Q: What does r2SCAN+rVV10 give for interstitial F at the coincidence interface of B20 CoSi(001) with two sheets of graphene (lowest-energy configuration, one solute atom per 0.77 nm² of interface, 4:15 surface-cell coincidence, in-plane rotation of 15°, in-plane strains of 0.8% and -3% in the graphene) (remark: an idealized interface, with no sites tried inside the graphene; r2SCAN probably overstates its magnetism; may not be fully relaxed; the host has moments that may be an artifact; the interface was relaxed in a higher electronic state)?
A: The d_min(F-Si) at the F solute is 1.66 angstrom, the d_min(F-Co) at the F solute is 2.10 angstrom, the Q_Bader(F solute) is -0.90 e, the magnetic moment of the F solute (Hirshfeld) is 0.03 Bohr magnetons and the F solute Voronoi volume is 14.8 Å³.